harmonic transition-state theory on optB88-vdW//rev-vdW-DF2 gives the surface reaction Al(C2H5)Cl2* → Al(C2H5)Cl* + Cl* over θ-CuAl2(101) (Al/Cu termination) (remark: the same calculation in rev-vdW-DF2 missed its lab check on barriers) a log10 of the forward rate constant in s⁻¹ at 200 °C of 12.3, a log10 of the forward rate constant in s⁻¹ at 300 °C of 12.4, a log10 of the forward rate constant in s⁻¹ at 400 °C of 12.5, a common logarithm of the rate constant of the back reaction in s⁻¹ per site, at 300 °C and unit coverages of 12.8 and a base-10 logarithm of the reactive sticking coefficient at 300 °C of 0.0.